Computed values

| crystal | system | functional | remark | result |
|---|---|---|---|---|
| α-cristobalite SiO2 (101) with silanol number αOH = 4.9 nm⁻² (single silanols) | surface O atom (bonded to H and Si, and to Ga of the adsorbate; donating an H bond to O; 0.1 Å below the adsorbate-free surface's top heavy atom) beside the adsorbed product of the step O-Ga(NMe2)2* + H → O-Ga(NMe2)(NMeCH2)* + H2 (earlier: Ga(NMe2)3 monomer binds at O-H and loses NMe2 as HNMe2), coverage 0.61 × 10¹⁴ cm⁻² | r²SCAN+rVV10 | the product may have lower forms | O-H bond distance 0.98 Å; O-Si bond distance 1.68 Å; length of the O-Ga bond to the adsorbed species 2.08 Å; H···A contact length of the donated hydrogen bond (A = O) 2.17 Å |
| hydroxylated anatase TiO2(001), with 4.7 terminal OH per nm² | surface O atom (bonded to H and Ti, and to Ti of the adsorbate; donating an H bond to O; 0.1 Å above the adsorbate-free surface's top heavy atom) beside the adsorbed product of the step O-TiI3* + H2O → O-TiI2(OH)* + HI (earlier: TiI4 binds at O-H and loses I as HI), coverage 0.78 per nm² | r²SCAN+rVV10 | the real surface's full reconstruction is left out; the product may have lower forms | O-H bond distance 0.99 Å; O-Ti bond distance 2.03 Å; length of the O-Ti bond to the adsorbed species 1.94 Å; H···A contact length of the donated hydrogen bond (A = O) 1.64 Å |
| hydroxylated α-Al2O3(0001), with 15.3 bridging OH per nm² | surface O atom (bonded to H and 2 Al, and to Mg of the adsorbate; level with the adsorbate-free surface's top heavy atom; one of 3 alike) beside intact adsorbed Mg(EtCp)2, coverage 0.73 per nm² | r²SCAN+rVV10 | partly dissociated, with a bond stretched by over 18% | O-H bond distance 0.97 Å; shortest O–Al bond length 1.86 Å; longest O–Al bond length 1.99 Å; length of the O-Mg bond to the adsorbed species 2.10 Å |